Simulation summary

elpasolite DyNaCs₂Br₆ by HSE06 hybrid DFT (remark: 4f levels left out) → theoretical Eg 5.54 eV
K2ReO3 [P63/mcm] by r²SCAN with spin–orbit coupling → SOC-induced valence-band spin splitting 0.00 meV, valence-band linear Rashba/Dresselhaus spin-splitting coefficient 0.00 eV Å, conduction band spin-splitting energy 0.00 meV, spin-splitting coefficient α for conduction electrons 0.00 eV Å
BaBeS2 [Ama2] by r2SCAN meta-GGA → cell volume per atom 24.4 Å3/atom
Hf2VFe3 [R-3m] by r2SCAN meta-GGA → average QTAIM atomic volume of Hf 14.8 Å³, average QTAIM atomic volume of V 12.7 Å³, average QTAIM atomic volume of Fe 15.7 Å³
TaTe₂ [#12] by r²SCAN+rVV10 → D(EF) with spin-orbit interaction 0.02 per eV per atom
AlInMnF₆ [#149] by HSE06 hybrid DFT → theoretical minimum direct energy gap 5.08 eV
Zn₂Au₂AgBa [#164] by r2SCAN meta-GGA → electronic DOS at the Fermi energy 0.29 per eV per atom
C₃₈H₃₀Ge₂O₂Pt [#2] by r²SCAN with spin–orbit coupling → r²SCAN bandgap including SOC 1.69 eV
HfBi₂S₅ [#63] by r²SCAN+rVV10 → first-neighbor distance r(Hf–S) 2.48 Å, first-neighbor distance r(Bi–S) 2.65 Å
AuZr4N3 [P63/mmc] by r2SCAN meta-GGA → partial DOS of Au 5d states at EF per eV and Au atom 0.11, partial DOS of Zr 4d states at EF per eV and Zr atom 0.56, partial DOS of N 2p states at EF per eV and N atom 0.10
BiIn₃Te [#11] by r²SCAN+rVV10 → CIELAB lightness L* 81, colour parameter a* -1, colour coordinate b* 2, chroma C* 2
Zr2Mn2Sn [Cmmm] by r2SCAN meta-GGA → Mn spin moment magnitude (with SOC) 3.46 Bohr magnetons